SiO2(101) (α-cristobalite, 4.9 single silanols/nm²), reaction O-SiI3* + H2O → O-SiI2(OH)* + HI (co-reactant's ligand exchange; following O-H* + SiI4 → O-SiI3* + HI; the grafted Si is bonded to one O of the surface), in-plane supercell area of 1.63 nm²
functional: transition-state theory on rev-vdW-DF2//r²SCAN+rVV10
remark: r2SCAN+rVV10 missed its lab check on barriers
base-10 logarithm of the forward reaction rate constant (s⁻¹) from the adsorbed complex at 300 °C: 4.6
base-10 logarithm of the forward reaction rate constant (s⁻¹) from the adsorbed complex at 400 °C: 5.6